Simulation summary

We ran PET-OMat-S (machine-learned potential) on GeSi$_3$C$_3$Sn in No. 38 and found that its bulk modulus is 131 GPa.